DFT results

Task: estimate the DFT (PBEsol) result for a 3-atom Ti cluster on TiN(111) capped by 1 ML O occupying the N sites of the following layer (adsorbed without reacting with the surface) (remark: the same calculation in r2SCAN+rVV10 missed its lab check; its magnetic state differs between methods; an idealized termination).
Answer: energy of the heaped or upright form less the flat-lying form 2.41 eV